Formula & Symmetry & System & Functional & Remark & Result \\
\hline
HfO2 & Pca21 & N on O's site next to a vacancy of O, charge +3, at a 3-fold site of O, C1 symmetry & HSE06 at r2SCAN's lattice & - & d(N–O) at the defect 1.492 Å \\
amorphous Al2O3 on amorphous InGa3Zn2O8 & - & O atom (bonded to 3 Al at 1.78 to 1.81 Å; 2.6 Å from the defect's centre; 5.3 Å into the amorphous Al2O3 from the other interface) at an O vacancy with added N (charge -1; 5.4 Å into the amorphous Al2O3 from the interface) in a stack & r2SCAN ΔSCF on HSE06 geometries & atoms' shifts narrowly missed their lab check; one small model of the interface; includes a wider rearrangement of the stack & O 1s core-level shift (CLS) referenced to the same atom in the defect-free cell -0.35 eV \\
(10-10) surface of GaN with one NH$_{2}$ group bonded to each outermost gallium and one hydrogen atom to each outermost nitrogen & - & band of the twist of NH2 bonded to Ga and Hf (mixed with the rock of NH2 bonded to Ga; one mode per cell) at the reacting site after the step N-H* + HfCl4 → N-HfCl3* + HCl, lateral cell size 1.0 nm² & r2SCAN+rVV10 & not checked against measurements; the product may have lower forms & infrared intensity per cell for polarization perpendicular to the surface 1.0 km/mol \\
clean (-111) face of ZrO$_{2}$ in the monoclinic phase & - & Si atom (bonded to 3 H and N, and to O of the surface) of intact adsorbed SiH3(NiPr2), 0.75 nm⁻² coverage & PBEsol ΔSCF on r2SCAN+rVV10 geometries & its lab check passed, but had no case like this & binding energy E$_{b}$ of the silicon 2p3/2 level with respect to the vacuum level of the surface without adsorbates (calibrated to one measured line) 105.79 eV \\